Computed values

- isolated Zr adatom on the fully condensed, siloxane-capped α-quartz SiO2(0001) surface: r2SCAN+rVV10 nearest O neighbor distance at the minimum-energy binding site 2.67 Å, adatom height at the lowest-energy site, relative to the outermost atom of the clean surface 1.91 Å, QTAIM (Bader) charge at the minimum-energy site 0.21 e, adatom local spin magnetic moment, magnitude, by Hirshfeld analysis at the energetically most favourable site 3.49 μB
- Re_1/α-Al2O3(0001) (adatom on the bare support): r2SCAN+rVV10 nearest O neighbor distance at the minimum-energy binding site 2.29 Å, adatom height at the lowest-energy site, relative to the outermost atom of the clean surface 1.81 Å, QTAIM (Bader) charge at the minimum-energy site 0.05 e, adatom local spin magnetic moment, magnitude, by Hirshfeld analysis at the energetically most favourable site 4.74 μB
- Ni/MgO(100) (single adatom, bare surface): r2SCAN+rVV10 nearest O neighbor distance at the minimum-energy binding site 1.78 Å, adatom height at the lowest-energy site, relative to the outermost atom of the clean surface 1.81 Å, QTAIM (Bader) charge at the minimum-energy site -0.19 e, adatom local spin magnetic moment, magnitude, by Hirshfeld analysis at the energetically most favourable site 0.01 μB
- a single Cr adatom on bare monoclinic ZrO2(-111): r2SCAN+rVV10 shortest adatom–O bond length at the saddle point of the hop with the lowest activation energy 2.53 Å, height above the topmost atom of the clean surface at the saddle point of the lowest-barrier hop 1.24 Å, QTAIM (Bader) charge at the saddle point of the lowest-barrier hop 0.22 e, abs(ms) of the adatom from Hirshfeld partitioning, saddle point of the lowest-barrier hop 5.32 μB
- isolated palladium atom adsorbed on pristine monoclinic HfO2(-111): r2SCAN+rVV10 nearest O neighbor distance at the minimum-energy binding site 2.28 Å, adatom height at the lowest-energy site, relative to the outermost atom of the clean surface 0.62 Å, QTAIM (Bader) charge at the minimum-energy site 0.06 e, adatom local spin magnetic moment, magnitude, by Hirshfeld analysis at the energetically most favourable site 0.00 μB